DFT results

r²SCAN run on Ga3 Ni4 Sc2 (Cmce) finished: D_calc = 6.95 g/cm^3, decomposition energy ΔEd (compound minus competing phases) = 40 meV per atom, cohesive energy = 4.47 eV/atom, total DOS at the Fermi energy = 0.54 per eV per atom
HSE run on Cu2 Ge1 Mg1 Te4 (I-42m) finished: lattice contribution to the a-axis thermal conductivity at 300 K (HSE06 + BTE) = 6.03 W/m·K, bb component of the lattice thermal conductivity tensor at 300 K (BTE with HSE06 force constants) = 6.03 W/m·K, lattice thermal conductivity along the c axis at 300 K (BTE, HSE06) = 4.92 W/m·K, Λ50 at 300 K (phonon BTE, HSE06) = 109.2 nm, HSE06-BTE average κ_lat at 300 K with no isotope scattering = 5.78 W/m·K, four-phonon scattering fraction for heat-carrying phonons at 300 K (BTE, HSE06) = 17.4 %
r²SCAN+rVV10 run on Bi1 Li1 Sn1 Te3 (Imm2) finished: shear modulus G = 23 GPa, modulus of elasticity in tension = 58 GPa
r²SCAN run on Ce1 Sn3 (Pm-3m) (remark: the magnetic order is undecided) finished: largest local moment = 0.94 μB, saturation magnetization = 0.11 T, magnitude of the spin polarisation of the Fermi-level density of states = 10 %, energy advantage of parallel spin alignment over the best alternative arrangement = 1 meV per magnetic atom
r²SCAN run on Bi3 Se1 Te2 (P-3m1) finished: bulk elastic modulus = 23 GPa
r²SCAN+rVV10 run on cubic lead(II) titanate finished: magnetization M = 0.00 μ_B/atom
Boltzmann equation in r²SCAN+rVV10 run on Be2 Cu1 Ga1 Te4 (I-4), temperature: 300 finished: orientation-averaged phonon thermal conductivity at 300 K from r²SCAN Boltzmann transport calculations = 18.95 W/m·K, minimum principal component of κph(300 K) from the BTE at the r²SCAN level = 18.01 W/m·K, ratio of κL in the most conductive direction to that in the least conductive at 300 K (Boltzmann transport, r²SCAN) = 1.08, mode-averaged phonon linewidth normalized by frequency at 300 K in r2SCAN with van der Waals corrections = 0.7 %, wave-like tunneling fraction of the lattice thermal conductivity at 300 K from r2SCAN with van der Waals corrections = 0.27 %
r²SCAN run on Ga2 Mg1 N4 Si1 (Pmn21) finished: D_calc = 4.69 g/cm^3, decomposition energy ΔEd (compound minus competing phases) = 6 meV per atom, cohesive energy = 4.91 eV/atom